DFT results

Crystal & Space group & System & Method & Volume [Å³ per atom] \\
\hline
hexagonal lanthanum chloride & - & external pressure of 8 GPa & PET-OMAD-S (machine-learned potential) & 22.4 \\
orthorhombic ScMgGe2 & Amm2 & ε_biax = -1.6% in the (001) plane & PBEsol & 18.4 \\